First-principles data

Crystal  Space group  Functional  Remark  Energy of mixing from In2GaP3 and In2GaAs3 in the Imm2 structure [meV/atom]
Ga₂In₄As₃P₃  #1  HSE06  doubtful: it includes the strain energy of another functional's geometry  9.026